{"formula": "In2Se5", "sg": "C2/c", "xc": "HSE06+D3", "computed least direct gap [eV]": 1.90, "computed band gap with spin-orbit coupling [eV]": 1.87, "density [g/cm³]": 5.68, "energy above competing phases [meV/atom]": 16}
{"formula": "BCo6Ta2", "sg": "Fm-3m, No. 225", "case": "(311) surface", "xc": "r2SCAN", "work function [eV]": 4.5}
{"formula": "Al9Ba5", "sg": "R-3m, No. 166", "xc": "r2SCAN", "density [g/cm³]": 3.94, "energy above competing phases [meV/atom]": 21, "cohesive energy [eV/atom]": 3.31, "states at Fermi level [per eV per atom]": 0.35}
{"formula": "Cu2Li4Pd3", "sg": "P-1, No. 2", "xc": "r2SCAN", "volume [Å³ per atom]": 13}
{"formula": "MnFe4B2P", "sg": "I4/mcm", "xc": "r2SCAN", "shear modulus [GPa]": 121, "Young's modulus [GPa]": 301}
{"formula": "CdTe2Zn", "sg": "I-42d, No. 122", "xc": "HSE06+D3", "computed least direct gap [eV]": 2.00, "computed band gap with spin-orbit coupling [eV]": 1.70, "density [g/cm³]": 5.93, "energy above competing phases [meV/atom]": 4}
{"formula": "α-AuSe", "sg": "C2/m, No. 12", "xc": "rev-vdW-DF2", "density [g/cm³]": 9.68, "energy above competing phases [meV/atom]": -25, "states at Fermi level [per eV per atom]": 0.14}
{"formula": "As2O7Zn2", "sg": "C2/m, No. 12", "xc": "an optimally tuned hybrid (PBE-based)", "tuned share of exact exchange at short range [%]": 29.1, "spread of the Wannier function that it's tuned on [Å²]": 0.83}
{"formula": "CdMg2Se4Zn", "sg": "I-42m, No. 121", "xc": "HSE06", "computed least direct gap [eV]": 2.65, "computed band gap with spin-orbit coupling [eV]": 2.51, "density [g/cm³]": 4.31, "energy above competing phases [meV/atom]": 9}
{"formula": "Sb3AsS6", "sg": "Pmc21", "xc": "DD-r²SCANH with spin-orbit coupling", "excess of the least direct gap over the band gap by DD-r2SCANH [eV]": 0.00}
{"formula": "Sc5Se8", "sg": "C2/m, No. 12", "xc": "r²SCAN+rVV10", "bulk modulus [GPa]": 49}
{"formula": "chalcopyrite BCuS2", "case": "(110) surface", "xc": "r2SCAN", "surface energy [J/m²]": 0.4}